DFT results

Q: What does DFT (PBEsol) give for Ga$_3$B$_3$As$_4$Sb$_2$ (P3m1)?
A: The ΔH$_f$ is 0.2 eV per atom.

Task: estimate the PET-OMat-S (machine-learned potential) result for Sr$_3$N$_2$ (strontium nitride) (C2/m).
Answer: ΔH$_f$ -0.5 eV per atom
When Sr3N2 (phase not stated) is measured, the formation enthalpy is -93.5 kcal/mol (298 K).

Task: estimate the DFT-LDA result for Mg$_2$Ag$_2$Sr$_3$P$_4$ (P-3m1).
Answer: ΔH$_f$ -0.9 eV per atom

Q: What does MS-PBEl give for BiAlPAs (R3m)?
A: The ΔH$_f$ is -0.1 eV per atom.

Task: estimate the WC result for NaPS (P21/m) (remark: doubtful: it includes the strain energy of another functional's geometry).
Answer: ΔH$_f$ -0.6 eV per atom

Q: What does DFT (PBEsol) give for YZr2Cu (P4mm)?
A: The ΔH$_f$ is -0.1 eV per atom.

Q: What does HSE06 hybrid DFT give for Mo$_5$Ta$_3$ (Cmmm)?
A: The ΔH$_f$ is -0.2 eV per atom.

Task: estimate the r2SCAN+D4 result for AlB$_3$AsSb$_3$ (Pmm2).
Answer: ΔH$_f$ 0.2 eV per atom

Q: What does MS0 give for Ti3Si3Mo2Ru4 (I4/mmm)?
A: The ΔH$_f$ is -0.6 eV per atom.

Task: estimate the revTPSS result for AlNaSiO$_4$ (I-4).
Answer: ΔH$_f$ -2.8 eV per atom
Measurements on AlNaSiO4 (carnegieite) find a formation enthalpy of -2104.3 kJ/mol (298 K).

Task: estimate the r2SCAN meta-GGA result for PtPd$_3$Ba$_4$Te$_4$ (C2).
Answer: ΔH$_f$ -1.3 eV per atom

Q: What does PET-OMat-S (machine-learned potential) give for Al$_2$GaIrSc$_3$Ge$_2$ (Amm2)?
A: The ΔH$_f$ is -0.8 eV per atom.

Task: estimate the RPA@r2SCAN result for VTa$_3$C$_4$ (Pm-3m).
Answer: ΔH$_f$ -0.7 eV per atom

Task: estimate the HSE06 hybrid DFT result for Ge$_5$S$_2$Se$_2$Te (R3m).
Answer: ΔH$_f$ -0.1 eV per atom

Q: What does rSCAN give for Ta$_3$N$_2$ (R-3c)?
A: The ΔH$_f$ is -1.1 eV per atom.

Task: estimate the N12 result for ordered Sn$_{0.3}$Ge$_{0.3}$Si$_{0.4}$ (R3m).
Answer: ΔH$_f$ 0.1 eV per atom

Task: estimate the DFT (PBEsol) result for Ta$_2$CsNaS$_4$ (P-3m1).
Answer: ΔH$_f$ -1.2 eV per atom

Q: What does MACE-MPA-0+D3(BJ) (machine-learned potential) give for CaSc2O4 (Fd-3m)?
A: The ΔH$_f$ is -3.6 eV per atom.

Task: estimate the r2SCAN meta-GGA result for Na$_2$Sr$_2$AsPO$_8$ (Amm2).
Answer: ΔH$_f$ -2.5 eV per atom

Q: What does AM05 give for Y2MnFe3Al4C2 (Fmmm) (remark: doubtful: it includes the strain energy of another functional's geometry)?
A: The ΔH$_f$ is -0.4 eV per atom.

Q: What does PET-OMAD-S (machine-learned potential) give for Zn$_2$HgCdSe$_4$ (P3m1)?
A: The ΔH$_f$ is -0.5 eV per atom.

Task: estimate the DFT (PBEsol) result for SnSr$_2$Se$_3$ (P-3m1).
Answer: ΔH$_f$ -1.5 eV per atom

Task: estimate the rMS-RPBEl result for ordered Au$_5$Sn$_{0.5}$Ge$_{0.5}$ (P-1) (remark: doubtful: it includes the strain energy of another functional's geometry).
Answer: ΔH$_f$ 0.0 eV per atom

Q: What does HSE06+D3(BJ) give for WVS3Se (P3m1, trigonal)?
A: The ΔH$_f$ is -1.0 eV per atom.